Computed values

We ran DFT (LDA) on FePt2Pd (P4/mmm, #123) (remark: not the ground state) and found that its density of states within about 0.2 eV of the Fermi energy is 1.088 states/eV per atom, its ⟨vF⟩ is 3.953 10⁵ m/s, its spin polarization near EF is 16.79 % and its maximum site-projected spin moment is 2.653 μ_B.
We ran DFT-HSE06 on Zr2LiS4 (P2/m, #10) (at the lattice parameters of Zr2InS4) and found that its density of states within about 0.2 eV of the Fermi energy is 0.308 states/eV per atom.
When CaAu2AgZn2 (P-3m1) is calculated with DFT-r2SCAN, the density of states within about 0.2 eV of the Fermi energy is 0.319 states/eV per atom, the unscreened plasma energy averaged over polarisation directions is 6.179 eV, the ωp (basal plane) is 6.777 eV, the ħω_p,c is 4.762 eV, the direction-averaged ρλ is 12.66 10⁻¹⁶ Ω m² and the basal-plane ρλ is 10.69 10⁻¹⁶ Ω m².
We ran DFT-HSE06 on CaCuIn2 (Cmcm, #63) (pressurized to 0.5 GPa) and found that its density of states within about 0.2 eV of the Fermi energy is 0.265 states/eV per atom.
When γ-TiCu (+3% [100]/[001] shear strain) is calculated with TM, the density of states within about 0.2 eV of the Fermi energy is 0.611 states/eV per atom, the ⟨vF⟩ is 3.751 10⁵ m/s, the strain energy Es is 4.103 meV atom⁻¹ and the shearing stress is 2.906 GPa.
When La4Lu (R-3m, #166) (pressurized to 2 GPa) is calculated with optB88-vdW, the density of states within about 0.2 eV of the Fermi energy is 1.498 states/eV per atom.
When Sc3AgZn3Si2 (P-62m, #189) is calculated with BEEF-vdW, the density of states within about 0.2 eV of the Fermi energy is 0.292 states/eV per atom.
When BaRuIrAs2 (I-4m2, #119) is calculated with DFT-PBEsol, the density of states within about 0.2 eV of the Fermi energy is 0.475 states/eV per atom, the polycrystalline shear modulus in the Voigt-Reuss-Hill approximation is 46.59 GPa, the Young's modulus (Voigt–Reuss–Hill average) is 119.5 GPa, the C11 is 193.6 GPa, the C12 is 73.67 GPa and the C13 is 57.07 GPa.